| Formula | Symmetry | Functional | Plasma frequency ω_p [eV] | v_F,rms [×10⁵ m/s] | ρλ [×10⁻¹⁶ Ω m²] | min. plasma freq. [eV] | Largest principal plasma frequency [eV] | Figure of merit ρλ along the optimal transport axis [×10⁻¹⁶ Ω m²] |
|---|---|---|---|---|---|---|---|---|
| LaAuIn | P-62m, hexagonal | r2SCAN | 2.76 | 4.14 | 27.7 | 2.11 | 3.73 | 15.9 |
| Ag5In2Ga4 | C2/m | r2SCAN | 5.94 | 9.02 | 13.4 | 5.58 | 6.20 | 13.0 |
| SrCa3Zn8 | R3m | r2SCAN | 5.39 | 6.63 | 12.0 | 5.37 | 5.40 | 11.9 |
| WNiRh6 | C2/m, monoclinic | r2SCAN | 4.47 | 3.02 | 8.24 | 4.31 | 4.70 | 7.53 |
| Ni4Pt3Zn | C2, monoclinic | r2SCAN | 4.29 | 2.98 | 11.6 | 3.86 | 4.51 | 10.0 |
| Sc2HfNbO | P4/mmm | r2SCAN | 3.89 | 4.09 | 14.0 | 3.47 | 4.09 | 12.9 |
| La5Bi4Se | Immm, orthorhombic | r²SCAN+rVV10 | 2.53 | 5.31 | 42.3 | 2.23 | 2.69 | 37.9 |
| Hf3Pd2Cu2As4 | Pm, monoclinic | r2SCAN | 2.32 | 3.13 | 30.3 | 2.15 | 2.56 | 25.9 |
| Ag14AuBi | Amm2, orthorhombic | r2SCAN | 5.44 | 8.32 | 15.0 | 5.37 | 5.55 | 14.3 |
| Ti4Al2CN | P-3m1, trigonal | r2SCAN | 3.21 | 3.12 | 17.0 | 2.38 | 3.56 | 15.1 |
| Li2BaMg2Ge2 | R-3m, rhombohedral | r2SCAN | 0.66 | 2.63 | 312 | 0.64 | 0.67 | 302 |
| MgMnPtO6 | P-31c, trigonal | r2SCAN | 1.95 | 1.87 | 26.0 | 1.45 | 2.69 | 14.6 |